Simulation summary

YSc4AlN6 (P2/m), Pb substituting for Y, 1 in 4; DFT-LDA; theoretical widest band gap in the vicinity of the Fermi level: 0.331 eV; theoretical energy separation between the highest filled and lowest empty states: 0.000 eV
Ga8PAs5Sb2 (No. 25), bismuth substitutional on arsenic (BiAs) (site 2 of 3), 1/10 substitution; DFT-LDA (remark: doubtful: it includes the strain energy of another functional's geometry); energy of substitution: 1.0 eV
GaAgScLa (No. 216), (110) facet, 5.1-Å-thick slab; hybrid DFT (HSE06); valence band maximum below the vacuum level: 2.8 eV
Nb2Se3, Ta substituting for Nb (site 1 of 2) in a sheet, 1 in 14; r2SCAN+D3(BJ)-ATM; density of states N(E) averaged over approximately EF ± 0.4 eV: 0.381 states/eV per atom
PaO2 (No. 225), gadolinium substitutional on protactinium (GdPa), 1/8 substitution; PBEsol+SOC; density of states N(E) averaged over approximately EF ± 0.4 eV: 0.820 states/eV per atom; total spin moment ms of the cell: 5.95 μB; max. atomic spin moment ms: 6.639 μB; maximum absolute site-resolved orbital moment m_orb: 0.146 μB
Na2KCsTe2 (No. 99), neutral potassium interstitial (K_i), 24-site supercell; hybrid DFT (HSE06); theoretical widest band gap in the vicinity of the Fermi level: 2.541 eV; theoretical energy separation between the highest filled and lowest empty states: 0.000 eV
RuRhCr2P4 (Pm); DFT (r2SCAN) (remark: not the ground state; doubtful: it relaxed to a cell whose proportions differ from the given one's by over 8%); enthalpy of formation: -0.6 eV per atom
Zn2MgO3 (No. 164), neutral zinc monovacancy (VZn) (site 2 of 2), 48-site supercell; HLE16; total spin moment ms of the cell: 1.993 μB; max. atomic spin moment ms: 0.258 μB
Pt3IrGe4 (No. 6), neutral platinum monovacancy (VPt) (site 2 of 3), 32-atom supercell, referenced to the pure elements; PET-OMAD-S (machine-learned potential); formation energy: 1.4 eV
TaMn2Ga (Fm-3m), Nb substituting for Ta, 1 in 8; DFT (PBEsol); energy of substitution: 0.1 eV
LaIr3Ni2 (P6/mmm), neutral La vacancy, 36-atom cell, from the pure elements; BEEF-vdW (remark: doubtful: it includes the strain energy of another functional's geometry); formation energy: 6.0 eV
Sc5SiTe4 (I4/m), (100) surface, 9.1 Å film; DFT (PBEsol); density of states N(E) averaged over approximately EF ± 0.2 eV: 0.612 states/eV per atom
BaMgS2, (001) film, about 9 Å thick (on the ordered crystal's own axes), with Ca for the outermost Ba; WC; electron affinity χ: 2.7 eV
ZrS (No. 129), (100) facet, 12.5-Å-thick slab; r2SCAN+SOC; density of states N(E) averaged over approximately EF ± 0.2 eV: 0.488 states/eV per atom
SnTi2NbS8 (No. 5), indium substitutional on titanium (InTi) (site 1 of 2), 1/8 substitution; r2SCAN+D3(BJ); unit-cell edge length a: 11.52 Å; b: 7.069 Å; c: 6.150 Å; average of the 6 shortest interatomic distances from the doping site: 2.597 Å; relative change in mean atomic volume: 1.633 %
IrNa2F6 (No. 162), neutral sodium monovacancy (VNa), 27-site supercell; DFT-LDA; total spin moment ms of the cell: 4 μB; max. atomic spin moment ms: 0.871 μB
W6LuLa3O24 (No. 1); hybrid DFT (HSE06) (remark: doubtful: it includes the strain energy of another functional's geometry); ΔE_mix vs. C2/c La2W3O12 and C2/c Lu2W3O12: 6.912 meV per atom
Mo2Se3Te (C2/m), sheet, 2 layers; HSE06+D3; valence band maximum below the vacuum level: 5.0 eV
CdZnCaTeO6 (No. 146); PBEsol+D3(BJ); theoretical bandgap: 1.6 eV
Au6AgSn (P-6m2), neutral H interstitial, 24-atom cell, from the pure elements; DFT (r2SCAN); formation energy: 0.9 eV
Cd2SeTe (No. 26); hybrid DFT (HSE06); theoretical minimum direct band gap: 1.392 eV
MoCo2Pt, (100) film, about 7 Å thick, with Ir for the outermost Co; DFT-LDA; vacuum work function: 5.2 eV
Pb2RuSrO6 (No. 14); SevenNet-l3i5 (machine-learned potential); enthalpy of formation: -1.4 eV per atom
SnHfO4 (No. 47); DD-RSH-CAM; theoretical widest band gap in the vicinity of the Fermi level: 5.144 eV; theoretical energy separation between the highest filled and lowest empty states: 5.144 eV
Al2Hf3 (No. 136), (100) facet, 11.2-Å-thick slab; HISS; theoretical bandgap: 0.0 eV
Ga2I3 (No. 14); HSE03; theoretical bandgap: 2.6 eV
NiVO4 (C2/m); DFT (r2SCAN); net spin moment: 0.2 μB per atom
La3Fe2Cu2Si4 (Immm); DFT (r2SCAN); unit-cell edge length a: 4.132 Å; b: 4.202 Å; c: 23.71 Å
SnCu2In2 (No. 15), (001) facet, 8.6-Å-thick slab; hybrid DFT (HSE06); vacuum work function: 4.0 eV
Ga2Pd2ScY (No. 164), (10-10) facet, 11.4-Å-thick slab; MS1 (remark: doubtful: it includes the strain energy of another functional's geometry); surface energy: 1.8 J/m²
Zn3Mg2S4Se (No. 44), neutral zinc monovacancy (VZn) (site 1 of 3), 30-atom supercell, referenced to the pure elements; SevenNet-0 (machine-learned potential); formation energy: 3.4 eV
VTi2S3 (No. 182); DFT-LDA (remark: doubtful: it includes the strain energy of another functional's geometry); enthalpy of formation: -1.6 eV per atom